Calculated properties

According to r2SCAN, Sr3Mg2Cu2As4 (P-3m1) (at 300 K) has a lattice thermal conductivity (κ$_l$) along [100] of 4.4 W/m-K, a κ$_{lat}$ (b axis) of 4.4 W/m-K and a c-axis lattice thermal conductivity of 3.2 W/m-K.
At the r2SCAN+rVV10 level, Ba2SnTe2S2 (P21/m) (at 600 K) shows a lattice thermal conductivity (k$_L$) of 0.42 W/m-K, a lattice thermal conductivity without isotope scattering of 0.42 W/m-K, a lattice thermal conductivity at a grain size of 100 nm of 0.38 W/m-K, a phononic thermal diffusivity of 0.34 mm²/s, an isochoric heat capacity per unit volume of 1.23 MJ/(m³ K) and a heat-capacity-weighted anharmonic linewidth (% of frequency) of 7.9.
According to r2SCAN+rVV10, Ba3 Fe1 S6 U1 (R$\bar{3}$c) (temp. 600 K) has a lattice thermal conductivity (κ$_l$) along [100] of 0.77 W/m-K, a κ$_{lat}$ (b axis) of 0.77 W/m-K and a c-axis lattice thermal conductivity of 1.0 W/m-K.
At the r2SCAN+rVV10 level, P8 Sr5 (C2/m) (temp. 600 K) shows a lattice thermal conductivity (k$_L$) of 1.5 W/m-K, a lattice thermal conductivity without isotope scattering of 1.5 W/m-K, a lattice thermal conductivity at a grain size of 100 nm of 1.2 W/m-K, a phononic thermal diffusivity of 0.96 mm²/s, an isochoric heat capacity per unit volume of 1.58 MJ/(m³ K) and a heat-capacity-weighted anharmonic linewidth (% of frequency) of 3.9.
According to r2SCAN, type-II clathrate Si (temp. 600 K) has a lattice thermal conductivity (k$_L$) of 26 W/m-K, a lattice thermal conductivity without isotope scattering of 26 W/m-K, a lattice thermal conductivity at a grain size of 100 nm of 8.0 W/m-K, a phononic thermal diffusivity of 15 mm²/s, an isochoric heat capacity per unit volume of 1.68 MJ/(m³ K) and a heat-capacity-weighted anharmonic linewidth (% of frequency) of 0.66.
According to r2SCAN, Ba5 O15 Ta4 (P$\bar{3}$m1) (temp. 300 K) has a lattice thermal conductivity (κ$_l$) along [100] of 3.9 W/m-K, a κ$_{lat}$ (b axis) of 3.9 W/m-K and a c-axis lattice thermal conductivity of 2.4 W/m-K.
At the r2SCAN level, half-Heusler HoPtSb (temp. 600 K) shows a lattice thermal conductivity (k$_L$) of 2.9 W/m-K, a lattice thermal conductivity without isotope scattering of 2.9 W/m-K, a lattice thermal conductivity at a grain size of 100 nm of 2.2 W/m-K, a phononic thermal diffusivity of 1.7 mm²/s, an isochoric heat capacity per unit volume of 1.76 MJ/(m³ K) and a heat-capacity-weighted anharmonic linewidth (% of frequency) of 1.9.
At the r2SCAN level, orthorhombic LaGaO$_3$ (temp. 300 K) shows a lattice thermal conductivity (κ$_l$) along [100] of 5.0 W/m-K, a κ$_{lat}$ (b axis) of 4.0 W/m-K and a c-axis lattice thermal conductivity of 5.4 W/m-K.
At the r2SCAN level, Al1 Ba3 N3 (P6$_3$/m) (temp. 600 K) shows a lattice thermal conductivity (k$_L$) of 1.3 W/m-K, a lattice thermal conductivity without isotope scattering of 1.3 W/m-K, a lattice thermal conductivity at a grain size of 100 nm of 1.1 W/m-K, a phononic thermal diffusivity of 0.78 mm²/s, an isochoric heat capacity per unit volume of 1.70 MJ/(m³ K) and a heat-capacity-weighted anharmonic linewidth (% of frequency) of 7.7.
At the r2SCAN level, HfS2 (P21/m) (at 600 K) shows a lattice thermal conductivity (k$_L$) of 4.2 W/m-K, a lattice thermal conductivity without isotope scattering of 4.3 W/m-K, a lattice thermal conductivity at a grain size of 100 nm of 3.0 W/m-K, a phononic thermal diffusivity of 2.1 mm²/s, an isochoric heat capacity per unit volume of 2.01 MJ/(m³ K) and a heat-capacity-weighted anharmonic linewidth (% of frequency) of 2.7.
According to r2SCAN, Ba2 O10 Ru3 (C2/m) (temp. 300 K) has a lattice thermal conductivity (κ$_l$) along [100] of 1.7 W/m-K, a κ$_{lat}$ (b axis) of 1.5 W/m-K and a c-axis lattice thermal conductivity of 1.6 W/m-K.
According to r2SCAN, half-Heusler ZrPdPb (temp. 300 K) has a lattice thermal conductivity (k$_L$) of 10 W/m-K, a lattice thermal conductivity without isotope scattering of 10 W/m-K, a lattice thermal conductivity at a grain size of 100 nm of 4.9 W/m-K, a phononic thermal diffusivity of 5.6 mm²/s, an isochoric heat capacity per unit volume of 1.79 MJ/(m³ K) and a heat-capacity-weighted anharmonic linewidth (% of frequency) of 0.58.